Simulation summary

compound  symmetry  system  method  remark  ΔE_sub [eV]
hexagonal MgB2  -  Be atom occupying a Mg lattice site, substitution level 1/24  DFT (r2SCAN)  -  1.18
rhombohedral InSc3S6  No. 146  Se atom occupying a S lattice site (site 2 of 2), substitution level 1/24  DFT (LDA)  doubtful: it includes the strain energy of another functional's geometry  0.62
tetragonal GaTiMg2  No. 123  Ta atom occupying a Ti lattice site, substitution level 1/8  rMS-RPBEl  doubtful: it includes the strain energy of another functional's geometry  0.86
triclinic SnPbSe2  No. 2  Bi atom occupying a Se lattice site (next to 2 Pb and 4 Sn), substitution level 1/12  hybrid DFT (HSE06)  doubtful: it includes the strain energy of another functional's geometry  1.56